DFT results

compound; symmetry; system; theory; remark; result
InGaZnO4; #10; W–vacancy defect pair (WIn–VGa), Ga and Zn ordered in rows, charge +1, spin 1/2, on the In site with 6 O at a mean 2.19 Å, about C1 symmetry, nucleus: Zn with 4 O at 1.94 to 2.00 Å, 1.97 Å from the atom with the most spin; PBEsol on HSE06 geometries; "not fully relaxed; the isotropic part lacks core polarization"; "isotropic hyperfine coupling constant of ⁶⁷Zn -14.7 MHz; b(⁶⁷Zn) (hyperfine convention A∥ = a + 2b) -2.52 MHz"
amorphous Si3N4 with 4.3 F and 4.3 NH per nm²; -; "etch step (*N)2SiF2 + COF2(g) → (*N)SiF3 + *N(COF) (COF2 breaking the Si-N back bond; once the site has reacted with 1 HF), at the Si that starts bonded to F at 1.58, F at 1.58, N at 1.72 and N at 1.74 Å, whose 1.72 Å bond breaks, 1.16 nm² cell"; transition-state theory on HSE06-D3(BJ)//r2SCAN+rVV10; "r2SCAN+rVV10 missed its lab check on barriers; its edge-sharing tetrahedra may be unusually reactive; one patch of a glass that a learned potential made; one site of one small amorphous model; the surface is metastable, as it has a lower form"; "log10 reaction rate (s⁻¹ per free site, from gas, 1 Torr, 25 °C) -12.9; log10 reaction rate (s⁻¹ per free site, from gas, 1 Torr, 250 °C) -7.4; log10 reaction rate (s⁻¹ per free site, from gas, 1 Torr, 600 °C) -4.3; log₁₀ of the surface reaction rate constant k (s⁻¹) from the adsorbed state at 25 °C -8.0; log₁₀ of the surface reaction rate constant k (s⁻¹) from the adsorbed state at 250 °C -0.1; log₁₀ of the surface reaction rate constant k (s⁻¹) from the adsorbed state at 600 °C 4.1"